Calculated properties

## diamond-cubic Si Σ3 (55-7)/(-1-13)[1-10] ATGB
hybrid DFT (HSE06) results
remark: from thin grains and few k-points, so it can be tenths of an eV off; a lower structure may exist; the boundary was relaxed in a higher electronic state
calculated E_g: 0.91 eV
E_HO − E_VBM(bulk): -0.08 eV
lowest unoccupied level relative to the bulk conduction band minimum: -0.30 eV